HSE06 run on PbSe, sheet, two layers, turned 180°, Pb over a hollow (remark: doubtful) finished: E_vac − E_VBM = 6.32 eV
PBEsol run on niobium nitride (NbN) (space group I4₁md, no. 109) finished: enthalpy of formation = -1.34 eV atom⁻¹; vs experiment: NbN (hexagonal): formation enthalpy = -56.8 kcal/mol
HSE06@PBE run on BiSbSTe₂, 2D slab, two monolayers in the same orientation, tellurium above tellurium (remark: doubtful) finished: CBM depth below vacuum = 4.07 eV
PBEsol run on Fe₂PdNi (space group P4/mmm, no. 123) finished: net magnetic moment μ = 1.64 μB/atom
PBEsol+D3(BJ) run on SnZnTe₂, 2D slab, bilayer, parallel stacking, Te over Zn (remark: doubtful) finished: CBM depth below vacuum = 5.37 eV
PBE+D3(BJ) run on wurtzite aluminum arsenide (space group P6₃mc, no. 186) finished: computed electronic band gap = 1.74 eV; vs experiment: AlAs (F-43m): band gap = 2.2 eV (0 K)
PBE run on NbMoAs₂ (space group P2₁/m, no. 11) finished: average bond length from Nb to its 6 closest atoms = 2.675 angstrom
PBE run on CeYCu₂Zn₂P₄ (space group Pc, no. 7), superlattice period 2 + 2 finished: enthalpy of formation = -0.77 eV atom⁻¹